{"formula": "α-aluminum(III) oxide", "sg": "R-3c", "case": "complex of a silicon-for-aluminum substitution and a hydrogen interstitial defect, charge +1, spin 1/2, about C1 symmetry, nucleus: O with 1 Si at 1.84 Å, 3 Al at 1.91 to 2.01 Å and 1 H at 2.06 Å, 2.06 Å from the atom with the most spin", "xc": "HSE06", "remark": "this charge is never the stable one", "¹⁷O hyperfine coupling (A_xx + A_yy + A_zz)/3 [MHz]": -42.6, "¹⁷O anisotropic hfi parameter (A∥ − a)/2 [MHz]": -7.76, "Voronoi atomic spin population ρ [electrons]": 0.043, "s-projected spin magnetization within the atom's PAW sphere [electrons]": 0.005, "PAW-sphere p spin population of the atom [electrons]": 0.034}
{"formula": "monoclinic hafnium(IV) oxide", "sg": "P2_1/c", "case": "hafnium self-interstitial, charge +1, spin 1/2, about C1 symmetry, nucleus: O with 4 Hf at 2.11 to 2.23 Å, 2.14 Å from the atom with the most spin", "xc": "HSE06", "¹⁷O hyperfine coupling (A_xx + A_yy + A_zz)/3 [MHz]": -0.09, "¹⁷O anisotropic hfi parameter (A∥ − a)/2 [MHz]": -4.36, "nuclear quadrupole coupling constant of ¹⁷O [MHz]": 1.25, "nuclear quadrupole coupling asymmetry η": 0.27, "Voronoi atomic spin population ρ [electrons]": 0.052, "PAW-sphere p spin population of the atom [electrons]": 0.008}
{"formula": "α-quartz SiO2", "sg": "P3221", "case": "interstitial Au, charge 0, spin 1/2, about C1 symmetry, nucleus: O with 2 Si at 1.62 to 1.63 Å, 3.07 Å from the atom with the most spin", "xc": "r2SCAN on HSE06 geometries", "remark": "this charge is never the stable one; in a test radical the isotropic part was over 25% off the all-electron value", "¹⁷O hyperfine coupling (A_xx + A_yy + A_zz)/3 [MHz]": -14.4, "¹⁷O anisotropic hfi parameter (A∥ − a)/2 [MHz]": -1.53}
{"formula": "anatase titanium(IV) oxide", "sg": "I4_1/amd", "case": "magnesium-for-titanium substitution, charge -1, spin 1/2, about C2v symmetry, nucleus: O with 3 Ti at 1.93 to 1.99 Å, 2.71 Å from the atom with the most spin, mean of 4 alike", "xc": "HSE06", "remark": "this charge is never the stable one", "¹⁷O hyperfine coupling (A_xx + A_yy + A_zz)/3 [MHz]": -9.14, "¹⁷O anisotropic hfi parameter (A∥ − a)/2 [MHz]": -6.38, "nuclear quadrupole coupling constant of ¹⁷O [MHz]": -1.20, "nuclear quadrupole coupling asymmetry η": 0.72, "Voronoi atomic spin population ρ [electrons]": 0.036, "s-projected spin magnetization within the atom's PAW sphere [electrons]": 0.001}
{"formula": "indium gallium zinc oxide (InGaZnO4)", "sg": "P2/m", "case": "complex of a zinc-on-gallium antisite defect and a zinc-on-gallium antisite defect, Ga and Zn ordered in rows, charge -1, spin 1/2, about Cs symmetry, nucleus: O with 1 Zn at 1.98 Å and 3 In at 2.17 Å, 2.87 Å from the atom with the most spin", "xc": "r2SCAN on HSE06 geometries", "remark": "in a test radical the isotropic part was over 25% off the all-electron value", "¹⁷O hyperfine coupling (A_xx + A_yy + A_zz)/3 [MHz]": -8.58, "¹⁷O anisotropic hfi parameter (A∥ − a)/2 [MHz]": -8.44}